Computed values

With r2SCAN, we obtain for interstitial Cl in loosely packed, low-density amorphous InGaZnO<sub>4</sub> (5.24 g/cm³) (at a site where it rests at charge -1 as a chloride ion, with Cl bonded to Zn at 2.39 Å, In at 2.79 Å, Fermi level at the conduction band minimum, against ½Cl2) (remark: a learned potential made the glass; not checked against measurements; one site in one model) a formation energy in charge state -1 of -1.68 eV.

Calculations on SiH<sub>2</sub>I* on NiSi<sub>2</sub>(111) (Si-terminated) with 7.8 Cl per nm² pre-adsorbed (1.15 nm² cell) with rev-vdW-DF2 (remark: this method missed its lab check on clean surfaces; the surface itself rearranges) yield an E<sub>form</sub> (ref. SiH<sub>4</sub>(g), HI(g), H<sub>2</sub>(g)) of 0.06 eV and a ΔΔE_ads vs. clean surface (positive = weaker binding) of 1.63 eV.

Calculations on Rh(cyclo[CCH<sub>2</sub>CH<sub>2</sub>CHCHCH<sub>2</sub>CH<sub>2</sub>CH]) adsorbate on O-covered Rh(211) at 15.0 O atoms per nm² (1.07 nm² cell) with r²SCAN+rVV10//rev-vdW-DF2 (remark: the same calculation in rev-vdW-DF2 missed its lab check on clean surfaces; the surface itself rearranges; the search may have missed a lower arrangement of the layer; the slab's lower magnetic state isn't used) yield a formation energy w.r.t. Rh(s) + CH<sub>4</sub>(g) + H<sub>2</sub>(g) of 8.28 eV.

With HISS, we obtain for interstitial oxygen near the interface between amorphous Al<sub>2</sub>O<sub>3</sub> and bixbyite In<sub>2</sub>O<sub>3</sub>(001) (0.0 Å into the amorphous Al2O3 from interface 2, bonded to 2 Al + 1 O at charge +2, bonded to 4 In at charge -2, Fermi level at the VBM of bixbyite In2O3, against O2 molecules) (remark: one site in one model; not checked against measurements) a defect formation energy in charge state +1 of -0.25 eV and a defect formation energy in charge state 0 of 1.16 eV.

Calculations on Zr(CH2)(CH3)Cp2 adsorbed on Al-terminated D023-ZrAl3(110) with RPBE//rev-vdW-DF2 (remark: the same calculation in rev-vdW-DF2 missed its lab check) yield a formation energy w.r.t. Zr(s) + CH<sub>4</sub>(g) + H<sub>2</sub>(g) of 12.53 eV.

Calculations on Ni(CH2CHCH2)Cp adsorbed on Ni-terminated δ-Ni2Si(100) (axes b < a < c) precovered with 7.6 H per nm² (1.05 nm² cell) with rev-vdW-DF2 (remark: this method missed its lab check on clean surfaces) yield an E<sub>f</sub> vs. gas-phase Ni(CH2CHCH2)Cp of -1.90 eV.

Calculations on interstitial O near the interface of Hf<sub>0.5</sub>Zr<sub>0.5</sub>O<sub>2</sub>/SiO<sub>2</sub> on Si(001) (0.6 Å into the Si from interface 1, the upper (001) face of Si against SiO2, bonded to 2 Si at charge 0, bonded to 2 Si at charge -2, Fermi level at the VBM of Si, against O2 molecules) with r2SCAN (remark: one site in one model; its rebonding leaves an atom further out short of a bond; not converged with the cell's size; its depth differs with its charge; not checked against measurements) yield a defect formation energy in charge state -1 of -3.29 eV and a defect formation energy in charge state -2 of -2.62 eV.

With RPBE//rev-vdW-DF2, we obtain for CH<sub>2</sub>CH<sub>2</sub>I* on Mo(110) with C5H5 preadsorbed at 2.3 nm⁻² (1.75 nm² cell) (remark: the same calculation in rev-vdW-DF2 missed its lab check on clean surfaces; an adsorbed state may be short-lived) an E<sub>form</sub> (ref. CH<sub>4</sub>(g), HI(g), H<sub>2</sub>(g)) of 2.05 eV.

With RPBE//rev-vdW-DF2, we obtain for AlH(CH<sub>3</sub>) on EtCp-precovered (3.0 nm⁻²) Al/Ni-terminated NiAl(110) (1.64 nm² cell) (remark: the same calculation in rev-vdW-DF2 missed its lab check on clean surfaces; an adsorbed state may be short-lived) an E<sub>form</sub> (ref. Al(s), CH<sub>4</sub>(g)) of 0.44 eV.

With HISS, we obtain for H interstitial in amorphous In-Ge-O (In:Ge = 5:1) (mean over sites, Fermi level at the conduction band minimum, against ½H2) (remark: a learned potential made the glass; not checked against measurements) a formation energy in charge state +1 of -0.83 eV and a formation energy of the defect with charge -1 (non-hydride configurations excluded at charge -1) of 1.09 eV.

With r2SCAN, we obtain for O interstitial defect in the vicinity of the monoclinic HfO<sub>2</sub>(001)/a-SiO<sub>2</sub> interface (0.3 Å into the monoclinic HfO2 from interface 2, bonded to 2 Si at charge +2, bonded to 2 Si at charge -2, Fermi level at the VBM of monoclinic HfO2, against O2 molecules) (remark: one site in one model; the defect moves or rebonds away from this site; not checked against measurements) a defect formation energy in charge state +2 of -0.15 eV, a defect formation energy in charge state 0 of 0.79 eV, a defect formation energy in charge state -1 of 2.59 eV and a defect formation energy in charge state -2 of 4.08 eV.

Calculations on tantalum adatom on Si-terminated TaSi<sub>2</sub>(10-12) bearing 15.7 preadsorbed Si atoms per square nanometre (1.53 nm² cell) with r²SCAN+rVV10//rev-vdW-DF2 (remark: the same calculation in rev-vdW-DF2 missed its lab check on clean surfaces; the surface itself rearranges; the layer rearranges into a lower form than its reference; an adsorbed state may be short-lived; the layer is metastable) yield a formation energy with solid elemental Ta as reference of -0.06 eV and a ΔΔE_ads vs. clean surface (positive = weaker binding) of -0.92 eV.